DFT results

We ran DFT (r2SCAN) on C<sub>i</sub> migration in tetragonal titanium trialuminide (I4/mmm, tetragonal) (at the highest-energy saddle point for 3D diffusion, C coordinated by 1 Ti and 3 Al) and found that its shortest C-Ti interatomic distance is 1.86 Å, its shortest C-Al interatomic distance is 1.88 Å, its distance from C to the nearest ideal Al lattice site is 1.41 Å and its jump length λ of the carbon atom is 2.78 Å.